- MgSn(CO3)2 (R-3, #148), Sn-119 Mossbauer data: r²SCAN δ_IS (Sn, rel. to CaSnO3 or SnO2) 4.60 mm/s, quadrupole splitting ΔE_Q of Sn 0.24 mm/s, tin electric field gradient (V_zz) -2.87 ×10²¹ V/m², asymmetry parameter η of the Sn EFG tensor 0.00